Computed values

| compound | space group | theory | unit-cell parameter a [angstrom] | length of lattice vector c [angstrom] | ρ [g cm⁻³] | ⟨dNN⟩ [angstrom] | shortest Y–neighbor distance in the first coordination shell [angstrom] | first-shell Y bond distance (max.) [angstrom] |
|---|---|---|---|---|---|---|---|---|
| YCd2SbO6 | R3 | DFT-HSE06 | 5.583 | 14.57 | 6.731 | 2.057 | 2.210 | 2.307 |